| formula | space group | case | functional | remark | result |
|---|---|---|---|---|---|
| θ-Al2O3 | C2/m | F on O's site next to N on O's site, charge -1, spin 1/2, on the O site with 3 Al at a mean 1.83 Å and the O site with 4 Al at a mean 1.93 Å, about C1 symmetry, nucleus: Al with 6 O at 1.78 to 2.04 Å, 3.23 Å from the atom with the most spin | r2SCAN on HSE06 geometries | this charge is never the stable one; the isotropic part lacks core polarization | ²⁷Al isotropic hyperfine coupling constant 84.0 MHz; b(²⁷Al) = (A∥ − A_iso)/2 2.71 MHz |
| F⁻ attack on B(OH)2–OSi(OH)3 with B–O bond rupture in water (molecular model of borosilicate glass) | - | 1 M etchant, no further explicit water, associative path | ωB97M-V/SMD//B3LYP-D4 | this method missed its lab check; with so few waters the separated reactants lie too high, so the etchant seems too reactive | complexation free energy at 25 °C (reactant complex minus separated reactants) -60.6 kJ/mol; ΔG_TS1 relative to the sum of the isolated reactants (B–F bond making, T = 25 °C) -27.9 kJ/mol; free energy ΔG of the reaction intermediate referenced to infinitely separated reactants (adduct, 25 °C) -69.1 kJ/mol; ΔG‡(TS2) with respect to the separated reactants for B–O bond scission at 25 °C 13.3 kJ/mol; free energy of the product complex with respect to the isolated reactants at 25 °C -29.7 kJ/mol |
| Zr diffusion along the coincidence interface of Cu(001) with TiN(001) | - | surface cell ratio 13:9, misorientation 33.7°, ε1 = 1.5% and ε2 = 1.5% in TiN | DFT-PBEsol | the same calculation in r2SCAN missed its lab check; an idealized interface; may depend on the cell's width | Em(Zr_i) along [110], interstitial or interstitialcy 2.46 eV; Em(Zr_i) along [-110], interstitial or interstitialcy 2.46 eV |
| Sr5Ti4O13:Zr (Ruddlesden-Popper structure, 2 Zr in place of Ti per 2 f.u.) | - | lowest arrangement found, stress-free, space group Cc, the ideal Ruddlesden-Popper cell's axes a ≤ b | DFT-PBEsol | not checked against measurements; the cell is polar, so this may be a frozen ferroelectric's response; includes local shifts around the defects | polarization estimated from nominal ionic charges 4.2 μC cm⁻² |
| tetragonal (P42/nmc) Hf0.5Zr0.5O2 co-doped with Gd on 6.25% and Ti on 3.12% of the cation sites, with compensating vacancies on 1.56% of the O sites | - | fully relaxed Zr15Hf14Gd2TiO63 supercell, one special quasi-random structure | DFT (LDA) | not checked against measurements | orientationally averaged ε∞ 5.39 |
| aqueous [Y(H3SiO4)2(H2O)6]⁺ | - | dodecahedral, singlet, ligand bound by 2 O, protonated at O ×6; ligand, in any protonation state: silicate | B3LYP-D4/C-PCM with 12 explicit outer waters | - | mean length of the bonds between Y and ligand O 2.234 Å; average Y–OH₂ bond length 2.501 Å; number of H-bonds donated to outer-shell waters 13; number of H-bonds accepted by the solute from the outer waters 7 |
| single F adatom on bare W-terminated WC(0001) | - | - | r2SCAN+rVV10 | - | adatom–W bond length (shortest) at the most stable site 2.20 Å; vertical distance above the outermost atom of the clean surface, at the minimum-energy site 1.39 Å; Bader charge at the preferred adsorption site -0.74 e; magnitude of the Hirshfeld atomic spin population N↑ − N↓ of the adatom at the minimum-energy site 0.00 μB |
| Si dangling bond (backed by two N and one O) with added S near the interface of SiO2 on Si3N4 | - | 0.7 Å from interface 2 on the amorphous Si3N4 side | DFT (r2SCAN) | one site in one model; its depth differs with its charge; the site was built around H, so may be tight; a lower structure may be missing; not checked against measurements | sulfur binding energy (positive when bound, relative to the free atom) for EF at the top of the valence band of amorphous Si3N4 2.14 eV |
| amorphous In-Zn-O with In:Zn = 1:2 | - | Zn atom (bonded to 4 O at 1.96 to 2.08 Å), quenched, defect-free, sample ID 6 | r2SCAN with semicore states | such values missed their lab check; a learned potential made the glass | ⁶⁷Zn NMR quadrupolar coupling parameter C_Q -18.8 MHz |
| atomic H adsorbed on Si-terminated IrSi(011) (axes b < a < c) precovered with 2.5 Cl per nm² | - | 1.57 nm² of surface per periodic cell | rev-vdW-DF2 | this method missed its lab check on clean surfaces | E_form (ref. H2(g)) -0.46 eV; adsorption energy difference from the bare surface (positive if weaker) -0.10 eV |
| surface reaction SiHCl3(ad) → SiHCl2(ad) + Cl(ad) on the Si termination of tetragonal MoSi2(112) in the presence of preadsorbed Si (16.9 atoms per nm²) | - | 1.24 nm² of surface per periodic cell | r2SCAN+rVV10//rev-vdW-DF2 | the same calculation in rev-vdW-DF2 missed its lab check on clean surfaces' barriers; the surface itself rearranges; the layer rearranges into a lower form than its reference; the layer has a lower arrangement that the search missed; counts from the reactant's rearranged layer; the top may be too high, as its layer is in a higher form than the reactant's | activation energy from the adsorbed reactant 0.69 eV |
| Si0.5Ge0.5(100)-(2×1), with one H on each dimer atom | - | surface Si atom (bonded to 2 Ge, and to N of the adsorbate; level with the adsorbate-free surface's top heavy atom) beside intact adsorbed NH, coverage 0.82 per nm² | PBEsol ΔSCF on r2SCAN+rVV10 geometries | one random arrangement of the alloy; at best metastable, as a reacted form is lower; a bond of the surface opens | EB(Si 2p3/2) (adsorbate-free surface E_vac = 0, calibrated to one experimental line) 104.41 eV; Si 2p3/2 binding energy shift relative to the substrate peak 0.33 eV |
| gas-to-solid reaction forming one HfSi2(s) from HfBr4(g) and 8 SiH2I2(g), with 4 SiI4(g), 2 SiBr2(g) and 8 H2(g) as by-products | - | - | r2SCAN+rVV10//rev-vdW-DF2 | this method missed its lab check, putting depositions too far uphill | E_elec(products) − E_elec(reactants) 4.06 eV; free energy change of the reaction at 200 °C, 1 bar of each gas 1.67 eV; free energy change of the reaction at 300 °C, 1 bar of each gas 1.23 eV; free energy change of the reaction at 400 °C, 1 bar of each gas 0.79 eV |
| (0001)-oriented β-Si3N4 capped with Cl and NH at respective areal densities of 6.0 and 6.0 per nm² | - | etch step (*N)SiCl3 + HCl(g) + H2O(g) → *NH + H2O(g) + SiCl4(g) (HCl breaking the last Si-N back bond, with H2O as the proton's relay; once the site has reacted with 2 HCl), computational cell spanning 1.50 nm² in the surface plane | HSE06-D3(BJ)//r2SCAN+rVV10 with a ωB97M-V cluster correction | not checked against measurements; includes the strain of a crowded layer | energy change on co-adsorbing the two unreacted molecules (negative means bound) -0.59 eV; E(separated products) − E(separated reactants) -0.90 eV; energy of the adsorbed products relative to the separated reactants -1.77 eV; E(both gaseous products desorbed) − E(both adsorbed) 0.87 eV |
| Si3H8(ads) → SiH3SiHSiH3(ads) + H(ads) on Mo3Si(110) (Si termination, Si precoverage 8.9 nm⁻²) | - | 1.35 nm² of surface per periodic cell | harmonic transition-state theory on RPBE//rev-vdW-DF2 | the barrier may be too low, as DFT didn't follow the whole path; the reactant is unbound in this method, so this means little | lg(k_fwd/s⁻¹) at 200 °C 5.0; lg(k_fwd/s⁻¹) at 300 °C 6.2; lg(k_fwd/s⁻¹) at 400 °C 7.0 |
| HfO2 (amorphous, 6.7 surface F per nm²) | - | surface Hf atom (bonded to 6 O, and to Cl of the adsorbate; 4.0 Å below the adsorbate-free surface's top heavy atom) beside intact adsorbed Cl2, coverage = 0.84/nm2 | HSE06 ΔSCF on r2SCAN+rVV10 geometries | its lab check passed, but had no case like this; one small patch, and a learned potential made the glass; the surface is metastable, as it has a lower form; its calibration, in a metal, may not carry over; less sure for a transition metal in a compound | EB(Hf 4f7/2) (adsorbate-free surface E_vac = 0, calibrated to one experimental line) 21.88 eV |